Calculated properties

r²SCAN+rVV10 run on bare amorphous HfO2 surface, tetrakis(tert-butoxo)hafnium adsorbed, 1.19 nm² periodic slab model (remark: crowded by its periodic images; one patch of a glass that a learned potential made) finished: E_ads of the molecule (negative = bound) = -3.72 eV
transition-state theory on rev-vdW-DF2//r²SCAN+rVV10 run on bare TiN(100), reaction [CHO2]* + Mo(CO)6 → [CHO2]Mo(CO)5* + CO at a full inhibitor layer of HCOOH (bound by HCOOH → CHO2* + ½ H2; 5.6 per nm²), less one molecule per cell,, 1.78 nm² cell, gas at 10 Pa (remark: not checked against measurements; from a constrained structure, not a true saddle; its electronic state is in doubt; with estimated vibrations) finished: log10 of the net rate per site in s⁻¹ at 150 °C, for this reaction in the absence of competing ones = -13.2, log10 of the net rate per site in s⁻¹ at 250 °C, for this reaction in the absence of competing ones = -11.1, log10 of the net rate per site in s⁻¹ at 350 °C, for this reaction in the absence of competing ones = -9.6